K2Lu4TaNbO12 [Cm]; r²SCAN+D3(BJ); one-third of the trace of the high-frequency dielectric tensor: 3.861; direction-averaged n(0): 1.965
BaZnPH [P3m1]; rSCAN; volume per atom: 19.5 A^3/atom
Na2HgBrCl3 [Amm2]; PBEsol; highest zone-center phonon frequency of the computed cell: 197.5 cm-1; formation energy referenced to the Cmmm phases of Na2HgBr4 and Na2HgCl4: -8.030 meV/atom
Nd2O3 [C2/m]; mBEEF; net magnetic moment μ: 0.00 μ_B/atom